DFT results

## La12Cu11CoO36 in P-1, triclinic
DFT-HSE06 results
density: 7.25 g/cm^3
energy above the lowest-energy combination of other phases: 65 meV per atom

## PtAs2 in Pbca, orthorhombic
DFT-HSE06 results
calculated E_gap: 0.46 eV
observed: PtAs2 (Pa-3): band gap = 0.5 eV (polycrystal, thermal gap, approximate, sintered sample, resistivity vs temperature)

## Ti5N7 in P4/mmm
DFT-r2SCAN results
modulus of elasticity in shear: 111 GPa
modulus of elasticity: 285 GPa

## MoFe3B4 in Pmmn, orthorhombic
DFT-r2SCAN results
remark: the magnetic order is undecided
magnetic moment: 0.00 Bohr magnetons per atom

## KNbTe2 in P-6m2
DFT-HSE06 results
calculated smallest direct gap: 1.08 eV
calculated SOC-corrected band gap: 0.92 eV

## SrCa2Al2N4 in C2, monoclinic
DFT-r2SCAN results
ΔEf: -1.28 eV per atom

## V3Te3I in P3m1, trigonal
r2SCAN+D4 results
remark: the magnetic order is undecided
maximum local magnetic moment: 2.55 Bohr magnetons
magnetization: 0.00 T

## TaZnCN in P3m1
DFT-r2SCAN results
ΔEf: -0.36 eV per atom

## ScZr3N3 in Pm-3m, cubic, (100) slab
DFT-r2SCAN results
γ_surf: 1.49 J m⁻²

## Zn11Mn6Fe6O32 in R32, rhombohedral
r2SCAN+U results
V/N: 10.6 Å³ per atom

## SrSnSiO5 in C2/c
DFT-HSE06 results
ΔEf: -2.57 eV per atom

## InBO2 in R-3c
DFT-r2SCAN results
ΔEf: -1.83 eV per atom

## Ta7N9 in Immm
DFT-r2SCAN results
density: 12.70 g/cm^3
energy above the lowest-energy combination of other phases: 113 meV per atom
cohesive energy per atom: 7.38 eV per atom
N(EF): 0.33 per eV per atom

## CdP2H in C2/c, monoclinic
DFT-r2SCAN results
magnetic moment: 0.00 Bohr magnetons per atom

## Ge11Si6 in I-4, tetragonal
DFT-HSE06 results
ΔEf: 0.01 eV per atom

## bixbyite In2O3 in Ia-3, cubic
DFT-r2SCAN results
density: 7.04 g/cm^3
energy above the lowest-energy combination of other phases: -519 meV per atom
cohesive energy per atom: 4.51 eV per atom
observed: density = 7.179 g/cm³ (D5_3), cohesive energy = 4.46 eV per atom (heats of formation)